Simulation summary

| Crystal | Space group | Case | measured | Functional | Remark | Result |
|---|---|---|---|---|---|---|
| LaCuOSe (lanthanum copper oxyselenide) | P4/nmm, #129 | on the r2SCAN structure | band gap 2.82 eV (tetragonal, direct) | G₀W₀@HSE06 | - | calculated minimum direct band gap 3.14 eV |
| Rb$_{6}$Au$_{2}$O | P2$_{1}$/c, #14 | - | - | r2SCAN | - | electric field gradient V$_{zz}$ at Au 4.80 ×10²¹ V/m²; electric field gradient asymmetry η at the gold nucleus 0.14; magnitude of the Au quadrupole coupling constant 63.5 MHz; Au NQR frequency ν$_{NQR}$ (highest line) 31.9 MHz; electric field gradient asymmetry η at the oxygen nucleus 0.35 |
| Tb$_{3}$Ir$_{2}$Ge$_{3}$ | Cmcm, #63 | 193Ir nuclear gamma resonance (NGR) spectrum | - | r2SCAN | - | Ir Mössbauer ΔE$_{Q}$ 4.12 mm/s; electric field gradient V$_{zz}$ at Ir 26.7 ×10²¹ V/m²; electric field gradient asymmetry η at the iridium nucleus 0.08 |
| BiFe(AsO4)2 | I-4m2 | - | - | r2SCAN with spin–orbit coupling | - | Fe orbital magnetic moment (spin quantization axis along [110]) 0.022 μ_B; Fe orbital magnetic moment (spin quantization axis along [1 $\bar{1}$ 0]) 0.022 μ_B |
| VRhPt$_{2}$ | Amm2, #38 | - | - | r2SCAN with spin–orbit coupling | - | rhodium orbital moment m$_{orb}$ for S ∥ a 0.026 μ_B; μ$_{orb}$ of Rh (spins ∥ c) 0.017 μ_B |
| ordered Sr$_{0.5}$Ca$_{0.5}$PtGa | P$\bar{3}$m1, #164 | - | - | r2SCAN | - | electric field gradient V$_{zz}$ at Pt 23.6 ×10²¹ V/m²; electric field gradient asymmetry η at the platinum nucleus 0.00 |
| Ba5Ge2Sb | I4/mcm | - | - | HSE06 | - | calculated minimum direct band gap 0.22 eV; calculated electronic band gap E$_{g}$ with SOC included 0.22 eV |
| FeNbO$_{4}$ (iron orthoniobate) | C2/m, #12 | - | - | r2SCAN with spin–orbit coupling | - | MCA constant 0.14 MJ/m³; MCA energy 0.067 meV per magnetic atom |
| Ti3Ir4In | P4/mmm | 193Ir Mössbauer spectrum | - | r2SCAN | - | Ir Mössbauer ΔE$_{Q}$ 1.52 mm/s; electric field gradient V$_{zz}$ at Ir 8.67 ×10²¹ V/m²; electric field gradient asymmetry η at the iridium nucleus 0.93 |
| amorphous B$_{16}$Co$_{84}$ alloy | - | - | - | r2SCAN | a learned potential made the glass | modulus of elasticity 139.248 GPa |
| Mg$_{6}$RhIr | Pmm2, #25 | - | - | r2SCAN | - | electric field gradient asymmetry η at the rhodium nucleus 0.49; electric field gradient V$_{zz}$ at Ir -3.59 ×10²¹ V/m²; electric field gradient asymmetry η at the iridium nucleus 0.59; magnitude of the Ir quadrupole coupling constant 70.9 MHz; Ir NQR frequency ν$_{NQR}$ (highest line) 37.4 MHz |
| BaLaCuRuO$_{6}$ | I$\bar{4}$, #82 | - | - | r2SCAN | - | T$_{N}$ 45 K; mean-field critical temperature 105 K; magnon bandwidth W 80 meV |
| VFe$_{4}$Ni$_{3}$ | Immm, #71 | - | - | r2SCAN with spin–orbit coupling | - | MCA constant 0.34 MJ/m³; MCA energy 0.028 meV per magnetic atom; magnetic anisotropy field H$_{K}$ 0.62 T; hardness parameter κ 0.48; theoretical (BH)_max 374 kJ/m³ |
| Sr$_{2}$MgRhO$_{5}$ | Cmc2$_{1}$, #36 | - | - | r2SCAN shifted to the HSE06 gap | - | direct optical absorption coefficient α at λ = 589 nm 16 per μm |
| MgTaV2O6 | P1 | - | - | r2SCAN+U | - | one-dimensional r.m.s. amplitude of vibration of magnesium atoms at 298 K 0.072 Å; one-dimensional r.m.s. amplitude of vibration of tantalum atoms at 298 K 0.058 Å; one-dimensional r.m.s. amplitude of vibration of vanadium atoms at 298 K 0.061 Å; one-dimensional r.m.s. amplitude of vibration of oxygen atoms at 298 K 0.071 Å |
| BaAg$_{2}$O$_{4}$ | I4$_{1}$/a, #88 | p-type transport | - | HSE06 with spin–orbit coupling | The holes are so heavy that they may hop rather than move in bands, which the calculation assumes | Seebeck coefficient at 600 K and a carrier concentration of 1e+18 cm⁻³ 861 μV K⁻¹; Seebeck coefficient at 600 K and a carrier concentration of 1e+19 cm⁻³ 662 μV K⁻¹; Seebeck coefficient at 600 K and a carrier concentration of 1e+20 cm⁻³ 464 μV K⁻¹; Seebeck coefficient at 600 K and a carrier concentration of 1e+21 cm⁻³ 266 μV K⁻¹ |
| MgHf2O5 | Cmcm | Mg on Hf's site, in the growth that favours it most | - | r2SCAN with HSE06 band edges | further charges may be stable | E$_{form}$ (E$_{F}$ at midgap) 0.14 eV |
| Sr$_{4}$Mg$_{3}$Ir$_{2}$ | C2/m, #12 | 193Ir nuclear gamma resonance (NGR) spectrum | - | r2SCAN | - | Ir Mössbauer ΔE$_{Q}$ 2.13 mm/s; electric field gradient V$_{zz}$ at Ir 12.2 ×10²¹ V/m²; electric field gradient asymmetry η at the iridium nucleus 0.92 |
| Hf$_{3}$O$_{3}$N$_{2}$ | Cm, #8 | Cl$_{\mathrm{O}}$, site 2a at 0.81 0 0.32, in the growth that favours it most | - | r2SCAN with HSE06 band edges | - | E$_{form}$ (E$_{F}$ at midgap) 1.23 eV |
| Dy$_{2}$Zn(SO$_{4}$)$_{2}$(TeO$_{3}$)$_{2}$ | P$\bar{1}$, #2 | at 300 K | - | r2SCAN | - | κ$_{L}$,a 2.5 W/mK; phonon thermal conductivity along b 1.8 W/mK; lattice thermal conductivity along the c axis 1.8 W/mK |
| Hf3Zr3CrBi2 | P-62m | - | - | r2SCAN | - | Curie temperature 154 K; mean-field critical temperature 295 K; paramagnetic Curie–Weiss temperature 295 K; magnon bandwidth W 141 meV |
| Sr3Mn2O6 | I4/mmm | - | - | r2SCAN with spin–orbit coupling | - | Mn orbital magnetic moment (spin quantization axis along [1 $\bar{1}$ 0]) -0.002 μ_B |
| TiCrSi | P$\bar{6}$2m, #189 | - | - | r2SCAN with spin–orbit coupling | - | MCA constant -0.57 MJ/m³; MCA energy -0.15 meV per magnetic atom |
| Ni$_{14}$RhAu | Amm2, #38 | 197Au nuclear gamma resonance (NGR) spectrum | - | r2SCAN | - | Au Mössbauer ΔE$_{Q}$ -0.96 mm/s; electric field gradient V$_{zz}$ at Au -8.81 ×10²¹ V/m²; electric field gradient asymmetry η at the gold nucleus 0.43 |